Calculated properties

* Ni2PtSi (I4/mcm): r²SCAN abs. cross section per particle volume (small sphere in water, 400–700 nm) 14 μm²/μm³, abs. cross section per particle volume (small sphere in water, 700–1350 nm) 3.6 μm²/μm³
* TiRhPdSn (I-4m2): r²SCAN imaginary dielectric function ε2 (interband only) at 0.5 eV 54, imaginary dielectric function ε2 (interband only) at 0.75 eV 43, imaginary dielectric function ε2 (interband only) at 1 eV 33, imaginary dielectric function ε2 (interband only) at 1.25 eV 29, imaginary dielectric function ε2 (interband only) at 1.5 eV 23, imaginary dielectric function ε2 (interband only) at 2 eV 20
* BaWF6 (C2/m, #12): r²SCAN+U crystallographic density Dx 5.79 g/cm^3
* Ca2GaSbO6 (P21/c): r²SCAN electron effective mass for density of states calculations 0.46 m₀, effective density of states for electrons at room temperature 7.9e+18 cm^-3, energy separation between the two lowest conduction bands 2.30 eV, hole effective mass mh* 2.9 m₀, m*_DOS,h 4.6 m₀, effective DOS Nv (T = 300 K) 2.5e+20 cm^-3
* Ta2Fe3Co (P6_3/mmc, #194): r²SCAN Ta magnetic moment -0.18 Bohr magnetons, Fe magnetic moment 2.48 Bohr magnetons, Co magnetic moment 1.76 Bohr magnetons
* MgNiP2O7 (P-1): r²SCAN+U electron effective mass for density of states calculations 22 m₀, effective density of states for electrons at room temperature 2.7e+21 cm^-3, gap to the next-higher conduction band in the same spin channel 0.00 eV, hole effective mass mh* 19 m₀, m*_DOS,h 14 m₀, effective DOS Nv (T = 300 K) 1.3e+21 cm^-3
* BaCu2MnBr8 (C2/m): r²SCAN+U+rVV10 barium electric field gradient (Vzz) 7.22 ×10²¹ V/m², electric field gradient asymmetry η at the barium nucleus 0.81, magnitude of e²qQ/h at the Ba site 41.2 MHz, highest nuclear quadrupole resonance frequency of barium 22.8 MHz, copper electric field gradient (Vzz) -9.72 ×10²¹ V/m², electric field gradient asymmetry η at the copper nucleus 0.88
* Y2Ir2Ge (C2/c): r²SCAN bare Drude plasma energy 2.75 eV, lowest principal unscreened plasma frequency 2.29 eV, lowest plasmon excitation energy 14.44 eV, percentage of solar radiation absorbed by an opaque slab 48 %, light transmittance τv of a 10 nm layer 32 %, hyperbolic bandwidth 0.00 eV